Simulation summary

formula & case & functional & remark & log10 of the prefactor of the forward reaction in s⁻¹ (250 °C) & log10 of the rate constant of the forward reaction in s⁻¹ (250 °C) \\
\hline
bare TiC(100) slab & reaction C4H9S* → C4H9* + S* at a full inhibitor layer of butanethiol (bound by BuSH → C4H9S* + H*; 2.5 per nm²), 1.21 nm² supercell & transition-state theory on r2SCAN+rVV10 & this method missed its lab check on layers' densities and losses; with estimated vibrations & 14.5 & 8.6 \\
bare Cu(111) surface & reaction C3H7O* → C3H7* + O* at a full inhibitor layer of isopropanol (bound by iPrOH → C3H7O* + ½ H2; 3.4 per nm²), 1.48 nm² supercell & transition-state theory on r2SCAN+rVV10 & this method missed its lab check on layers' densities and losses; with estimated vibrations & 13.8 & -3.9 \\
aminated (001) surface of monoclinic HfO2 with bridging NH2 and OH densities of 3.8 and 3.8 nm⁻², respectively & reaction C4H9S* → C4H8 + S* + H* at a full inhibitor layer of butanethiol (bound by BuSH + NH2* → C4H9S* + NH3; 3.8 per nm²), 1.06 nm² supercell & transition-state theory on r2SCAN+rVV10 & this method missed its lab check on layers' densities and losses; a higher saddle may lie on the way; other bonds change too; the slab has a lower form; with estimated vibrations & 13.7 & -14.4 \\
disordered RuO2 on Ru(0001) with an OH density of 3.8 nm⁻² (ruthenium native-oxide model) & reaction C2H3O2* → C2H3O* + O* at a full inhibitor layer of acetic acid (bound by AcOH + OH* → C2H3O2* + H2O; 3.8 per nm²), 1.57 nm² supercell & transition-state theory on r2SCAN+rVV10 & this method missed its lab check on layers' densities and losses; a lower path may exist; one patch of a glass that a learned potential made; with estimated vibrations & 13.6 & -6.4 \\